First-principles data

cubic FeSi (iron monosilicide) (Pm-3m), -1% axial strain in the [001] direction / PET-OMAD-S (machine-learned potential) / energy relative to the unstrained cell: 0.874 meV/atom / uniaxial stress, positive in tension: -2.826 GPa
monoclinic intermetallic PdAg2Sn4 (C2/m) / optPBE-vdW / volume: 23.5 Å³ per atom
rhombohedral Li2 O6 Se1 Si1 (R3), cell parameters taken from Li2SiTeO6 / MS2 / theoretical band gap: 3.05 eV
orthorhombic Ag1 As1 In2 S4 (Pmn21) / MACE-MPA-0 (machine-learned potential) (remark: doubtful: it relaxed to a cell whose proportions differ from the given one's by over 8%) / lowest optical phonon at the zone centre (negative if imaginary): -37.76 cm⁻¹
Ti2Ru2CoCuAl2 (P-4m2) / PBEsol / energy of formation: -0.60 eV per atom
orthorhombic iridium copper oxide IrCuO4 (Cmmm) / PBEsol+DMFT / theoretical band gap: 0.00 eV
Al2NP (Cm) / LDA / hole mass (harmonic mean over directions): 0.429 m_e
tetragonal Br5 Cs2 I1 Mo1 (I4mm), -2.25% biaxial strain parallel to (001), zero out-of-plane strain / PBEsol / net moment: 0.22 μB per atom